Simulation summary

Crystal, Symmetry, Case, Method, Remark, Energy relative to the ordered Fm-3m structure [meV atom⁻¹]
Ba2InBiO6, P4/mmm, P4/mmm order with 67% unlike pairs, PET-OMat-S+D3(BJ) (machine-learned potential), -, 15.78
Sr2HgSn, "Pm-3m, no. 221", -, LDA, doubtful: it includes the strain energy of another functional's geometry, 71.17
HgSnBi2, "Pm-3m, no. 221", -, r²SCAN+SOC, doubtful: it includes the strain energy of another functional's geometry, 8.562
MnFe3, "P4/mmm, no. 123", -, MACE-MPA-0 (machine-learned potential), -, 4.186
Cs2LiLuI6, "P4/mmm, no. 123", "33% unlike-species pairs, P4/mmm ordering", r²SCAN, -, 61.49
ZrCo2Al, Pm-3m, -, HSE06, doubtful: it includes the strain energy of another functional's geometry, 95.07
GdAg2In, "P4/mmm, no. 123", "67% unlike-species pairs, P4/mmm ordering", HSE06, doubtful: it includes the strain energy of another functional's geometry, 174.0
Sr2HfNiO6, P4/mmm, P4/mmm order with 67% unlike pairs, LDA, doubtful: it includes the strain energy of another functional's geometry, 43.31